Ti4CO3 in Pm-3m by r²SCAN => cell volume per atom 9.8 Å³/atom
NbMo2Al in P42/mmc by r²SCAN => cell volume per atom 15.8 Å³/atom
VB2O4 in Pbcn by r2SCAN+U => cell volume per atom 10.1 Å³/atom
CsYO2 in R-3m by r2SCAN+rVV10 => cell volume per atom 18.2 Å³/atom
BiNi6O8 in Fm-3m by r²SCAN => cell volume per atom 10.3 Å³/atom
WRe2 in P63/mmc by optB86b-vdW => cell volume per atom 15.3 Å³/atom
NaCu2SiS2F3 in P-4 by HSE => cell volume per atom 20.1 Å³/atom
Ba2Ir3Si5 in Ibam by r²SCAN => cell volume per atom 18.9 Å³/atom